Simulation summary

| formula | symmetry | system | theory | remark | result | experiment |
|---|---|---|---|---|---|---|
| trigonal In2Ga3Al3As8 | P3m1 | - | GW (G0W0@HSE06) | - | theoretical smallest direct gap 1.522 eV | - |
| monoclinic La7YO12 | Pm | +1.6% isotropic strain within the (001) plane | HSE06 hybrid DFT | - | theoretical smallest direct gap 4.243 eV; total energy per atom referenced to zero strain 4.544 meV/atom; avg. in-plane stress (+ = tension) 3.048 GPa | - |
| rhombohedral Ga2Se2S | R3m | - | sX-LDA | doubtful: the cells may differ in a second way, such as a distortion that only some of them made, so their differences needn't come from the stated change | theoretical smallest direct gap 1.591 eV; hole conductivity effective mass (directional harmonic mean) 0.674 m₀ | - |
| rhombohedral ordered AlAs0.375Sb0.625 | R3m | - | HSE06 hybrid DFT | - | theoretical smallest direct gap 1.167 eV | - |
| rhombohedral ZnTe | R3m | - | HSE06 hybrid DFT | - | theoretical smallest direct gap 2.178 eV; hole conductivity effective mass (directional harmonic mean) 0.252 m₀; Hill shear modulus 23.96 GPa; isotropic Young's modulus in the Voigt–Reuss–Hill (VRH) scheme 61.52 GPa; elastic stiffness c11 81.94 GPa; elastic stiffness c12 33.86 GPa | ZnTe (F-43m): band gap 2.26 eV (298 K), shear modulus 23.5 GPa, Young's modulus 61.1 GPa; ZnTe (phase not stated): hole mass 0.6 m_e (directional geometric average mass) |
| trigonal RbGaBiH | P3m1 | - | HSEsol | - | theoretical smallest direct gap 0.393 eV; hole conductivity effective mass (directional harmonic mean) 0.053 m₀ | - |
| Ga2Te3 | I41md | - | HSE06 hybrid DFT | - | theoretical smallest direct gap 1.793 eV | - |
| orthorhombic CTe2 | Cmce | - | HISS | - | theoretical smallest direct gap 1.782 eV | - |